Computed values

## PtAgZn₆ intermetallic (P6̄m2)
r²SCAN results
spectral width of the indefinite-permittivity range: 0.00 eV
average interband ε₂ between 800 and 2500 nm: 28

## Ba₅Sr₂Zn intermetallic (Pbam)
r²SCAN results
volume magnetization μ0M: 0.023 T
spin polarization P at the Fermi energy: 25 %

## PdZrSe2 (P21/c)
r2SCAN+rVV10 results
electron effective mass: 1.20 m_0

## scandium zirconium platinum silicide ScZrPt₄Si₂ (Amm2)
r²SCAN results
3d orbital population per Sc atom (occupied states): 1.9
centroid of the occupied Sc 3d PDOS (EF = 0): -2.74 eV
4d orbital population per Zr atom (occupied states): 3.0
centroid of the occupied Zr 4d PDOS (EF = 0): -3.12 eV
5d orbital population per Pt atom (occupied states): 8.9
centroid of the occupied Pt 5d PDOS (EF = 0): -4.28 eV

## barium nickel ruthenium phosphide BaNiRuP₂ (I4̄m2)
r²SCAN results
ħω_p (intraband, unscreened): 3.95 eV
minimum principal-axis bare plasma energy ħω_p,min: 2.87 eV
lowest plasmon energy: 13.17 eV
αs (opaque sample): 52 %
daylight transmission at 10 nm thickness: 42 %
spectral width of the indefinite-permittivity range: 0.00 eV

## C₂₈H₂₄Cu₂N₆O₁₂ (P1̄)
r2SCAN+rVV10 shifted to the HSE06 gap results
long-wavelength refractive index: 1.81
electronic part of the relative permittivity (εel): 3.29
optical constant n at 589 nm: 1.86
birefringence in the long-wavelength limit: 0.466
birefringence Δn at 589 nm: 0.525
Vd: 21

## LaIr₃Sn₂ intermetallic (P6/mmm)
r²SCAN results
CIE 1976 lightness: 79
CIELAB red-green coordinate a*: 5
CIELAB yellow-blue coordinate b*: 12
chroma C*: 13

## VMn₃Rh₄ intermetallic (Pmmm)
r2SCAN + SOC results
MAE density: 0.66 MJ/m³
E_MCA: 0.15 meV per magnetic atom
anisotropy field: 1.1 T
dimensionless magnetic hardness (κ): 0.61
theoretical maximum energy product: 437 kJ/m³
spin magnetisation: 1.48 T

## lithium gallium rhodium oxide Li₄GaRhO₆ (C2)
r²SCAN results
net magnetization: 0.2 μ_B/atom

## potassium lanthanum cerium sulfide K₄LaCe₃S₈ (R3̄m)
r2SCAN+rVV10 shifted to the HSE06 gap results
long-wavelength refractive index: 2.00
electronic part of the relative permittivity (εel): 4.01
optical constant n at 589 nm: 2.06
birefringence in the long-wavelength limit: 0.104
birefringence Δn at 589 nm: 0.122
Vd: 22

## SrPtSn intermetallic (C2/m)
r²SCAN results
absorption cross section per unit volume of a small sphere in water from 400 to 700 nm: 26 μm²/μm³
absorption cross section per unit volume of a small sphere in water from 700 to 1350 nm: 6.4 μm²/μm³

## NaIn(CO₃)₂ (R3̄)
r2SCAN + SOC results
spin splitting of the valence band: 0.00 meV
linear spin-splitting coefficient for holes: 0.00 eV Å
spin-orbit-induced spin splitting in the conduction band: 0.00 meV
SOC-induced spin-splitting parameter α (conduction band): 0.00 eV Å

## HfCo₇ intermetallic (P4/mmm)
r²SCAN results
m(Hf): -0.31 Bohr magnetons

## Sc2NbAlB8 (P6/mmm)
r²SCAN results
Sc 3d contribution to N(EF) in states per eV per Sc atom: 0.40
Nb 4d contribution to N(EF) in states per eV per Nb atom: 0.40
Al 3p contribution to N(EF) in states per eV per Al atom: 0.037
B 2p contribution to N(EF) in states per eV per B atom: 0.093

## Y₂IrPd₃In₂ intermetallic (P3m1)
r²SCAN results
⟨q_Bader⟩(Y): 1.76 e
⟨q_Bader⟩(Ir): -1.48 e
⟨q_Bader⟩(Pd): -0.94 e
⟨q_Bader⟩(In): 0.39 e

## MgFeSi₄O₁₀ (P4/ncc)
r2SCAN+U results
Vzz(Si): -2.72 ×10²¹ V/m²
silicon electric field gradient (EFG) asymmetry parameter: 0.30